compound  symmetry  case  theory  remark  result  experiment
Hf3SSe5  P3m1  neutral Hf vacancy (site 3 of 3), 63-atom cell, from the pure elements  PET-OMat-S+D3(BJ) (machine-learned potential)  -  formation energy E_f 6.97 eV  -
tetragonal V2AlO4  I4_1/amd  neutral vanadium vacancy, simulation box of 28 atoms  r2SCAN meta-GGA  -  density of states N(E) averaged over approximately E_F ± 0.4 eV 0.219 states/eV per atom; spin polarization P close to the Fermi level 8.70 %; net spin magnetisation per cell 1.046 μB; maximum local spin moment 1.805 μB  -
orthorhombic VWMoSi6  Fmm2  neutral C interstitial, pure-element reservoirs, 27-atom supercell  PET-OMat-S (machine-learned potential)  -  formation energy E_f 3.19 eV  -
rhombohedral Na4TlCl4Br(11-20) surface  R-3m  6.1 Å thin film  PET-OMAD-S (machine-learned potential)  -  surface energy per unit area 0.30 J m-2  -
Al3S4  Fd-3m  neutral Al vacancy (6-fold site), 56-atom cell  DFT (PBEsol)  -  density of states N(E) averaged over approximately E_F ± 0.4 eV 0.164 states/eV per atom  -
orthorhombic SrCuO2(001) surface  Cmcm  6.0 Å thin film  WC  -  density of states N(E) averaged over approximately E_F ± 0.2 eV 0.733 states/eV per atom  -
hexagonal actinium nitride  P6_3mc  Ge atom occupying a N lattice site, site fraction 1/24  r2SCAN+D3(BJ)  doubtful: it includes the strain energy of another functional's geometry  substitution energy 3.05 eV  -
orthorhombic ordered Hf0.25Zr0.75N  Cmmm  Nb atom occupying a Hf lattice site, site fraction 1/4  PET-OMat-S (machine-learned potential)  -  substitution energy 1.67 eV  -
monoclinic ordered In0.4Ga0.6Sb  Cm  -  r2SCAN meta-GGA  -  a 7.721 Å; length of lattice vector b 4.462 Å; c-axis length 18.45 Å  -
trigonal MgZn5S3Se3  P3m1  Cu atom occupying a Zn lattice site (site 1 of 5), site fraction 1/15  DFT (PBEsol)  -  substitution energy 1.53 eV  -
cubic copper(110) surface  Fm-3m  19.3 Å thin film  DFT (PBEsol)  -  workfunction 4.39 eV  work function 4.48 eV (fcc, single crystal, (110) face, photoemission)
tetragonal ordered Zn0.25Cd0.25Hg0.5S  P-42m  -  DFT (PBEsol)  -  hole effective mass (harmonic mean over directions) 0.178 m_0; Hill shear modulus 15.74 GPa; VRH Young's modulus 43.71 GPa; ω_max(Γ) of the simulation cell 299.3 cm-1; alloy formation enthalpy from the P-43m parent compounds CdHg3S4 and Zn3CdS4 4.852 meV per atom; ν (Hill average) 0.388  -
rhombohedral Al2B3N5  R3m  neutral Al vacancy (site 1 of 2), simulation box of 40 atoms  HSEsol  doubtful: the moment doesn't fit the electron count, so bands are partly filled on this k-mesh  calculated width of the largest electronic gap close to E_F 2.530 eV; calculated ε(lowest unoccupied) − ε(highest occupied) 0.000 eV; net spin magnetisation per cell 1.502 μB; maximum local spin moment 0.568 μB  -
hexagonal MoNbS2Se2  P-6m2  neutral Se on the S site, pure-element reservoirs, 24-atom supercell  PBE+D3(BJ)  -  formation energy E_f 0.38 eV  -
monoclinic NbAsP  Cm  -  DFT-LDA  -  calculated bandgap 0.00 eV  -
rock-salt tin(II) telluride(001) surface  Fm-3m  6.3 Å thin film  SCAN  -  calculated minimum direct band gap 0.428 eV  bulk SnTe (NaCl type, Fm-3m): band gap 0.3 eV
trigonal CdHgZnS3  P3m1  neutral Hg interstitial, (0001) biaxial strain ε = +2% (indexed on the ordered crystal's axes), 24 atoms per cell  SCAN  -  calculated ε(lowest unoccupied) − ε(highest occupied) 0.000 eV  -
tetragonal Cr2In  I4/mmm  -  r2SCAN meta-GGA  -  a 3.013 Å; c-axis length 9.473 Å; ρ 8.451 g/cm^3; mean NN distance 2.523 Å; min. internuclear distance 2.378 Å  -
triclinic Sb2SeTe2  P1  -  PBE+D3(BJ)  -  a 4.189 Å; length of lattice vector b 7.256 Å; c-axis length 10.08 Å  -
hexagonal HfNi3(0001) surface  P6_3/mmc  12.9 Å thin film  r2SCAN meta-GGA  doubtful: it includes the strain energy of another functional's geometry  surface energy per unit area 2.26 J m-2  -
rhombohedral K3Zn2HgSb3  R32  -  DFT (PBE)  -  ρ 4.396 g/cm^3; mean NN distance 3.026 Å; a 8.087 Å; c-axis length 16.29 Å; average distance between Hg and its 3 nearest neighbours 2.817 Å; average distance between Zn and its 3 nearest neighbours 2.637 Å  -
monoclinic ordered HgS0.5Se0.5  Cm  -  DFT (PBEsol)  doubtful  ΔE_f -0.18 eV atom⁻¹  -
hexagonal ordered GaS0.5Se0.5  P-6m2  -  PBE+D3(BJ)  -  a 3.694 Å; c-axis length 15.62 Å; ρ 4.508 g/cm^3; mean NN distance 2.416 Å; average distance between S and its 3 nearest neighbours 2.380 Å  -
monoclinic Nb3Al8  C2/m  -  DFT (PBE)  -  ΔE_f -0.34 eV atom⁻¹  -